crystal	symmetry	system	functional	remark	result
Mg$_{2}$HfO$_{4}$	No. 12	under biaxial strain of -2.25% in the (100) plane, other dimensions fixed	DFT (PBEsol)	-	wavenumber of the lowest-lying optical phonon at the Brillouin zone centre (negative if imaginary) 151.6 cm-1; average high-frequency dielectric constant 3.449; directionally averaged long-wavelength refractive index 1.857
Au$_{2}$SiSe$_{3}$	No. 44	-	DFT (r2SCAN)	-	wavenumber of the lowest-lying optical phonon at the Brillouin zone centre (negative if imaginary) -31.50 cm-1
WMoS$_{2}$Se$_{2}$	No. 187	-	rVV10	-	wavenumber of the lowest-lying optical phonon at the Brillouin zone centre (negative if imaginary) 23.77 cm-1
MgTi$_{2}$Ir	No. 225	-	optPBE-vdW	-	wavenumber of the lowest-lying optical phonon at the Brillouin zone centre (negative if imaginary) 108.3 cm-1
Pt$_{3}$Cu$_{2}$Ge	No. 65	-	DFT (PBEsol)	-	wavenumber of the lowest-lying optical phonon at the Brillouin zone centre (negative if imaginary) 41.18 cm-1
Sr$_{3}$CaZn$_{2}$	No. 123	-	SevenNet-0 (machine-learned potential)	-	wavenumber of the lowest-lying optical phonon at the Brillouin zone centre (negative if imaginary) 36.87 cm-1
Ti$_{2}$SeS	No. 74	-	PET-OMat-S (machine-learned potential)	-	wavenumber of the lowest-lying optical phonon at the Brillouin zone centre (negative if imaginary) -39.07 cm-1
L12-ordered Au$_{3}$Cu	-	applied [110]–[001] shear of +2.4%	DFT (PBEsol)	-	wavenumber of the lowest-lying optical phonon at the Brillouin zone centre (negative if imaginary) 82.91 cm-1
Li$_{3}$AuCl$_{4}$	No. 160	-	PET-OMat-S (machine-learned potential)	-	wavenumber of the lowest-lying optical phonon at the Brillouin zone centre (negative if imaginary) -66.01 cm-1
Pd3In	Pm-3m	+0.8% uniaxial strain along [110]	WC	-	wavenumber of the lowest-lying optical phonon at the Brillouin zone centre (negative if imaginary) 117.2 cm-1
Ga$_{3}$Al$_{2}$N$_{2}$Sb$_{3}$	No. 160	-	DFT (PBEsol)	-	wavenumber of the lowest-lying optical phonon at the Brillouin zone centre (negative if imaginary) 29.72 cm-1
WCuAl4	P4/mmm	-	EAM (force field)	doubtful: it relaxed to a cell whose proportions differ from the given one's by over 8%	wavenumber of the lowest-lying optical phonon at the Brillouin zone centre (negative if imaginary) 72.32 cm-1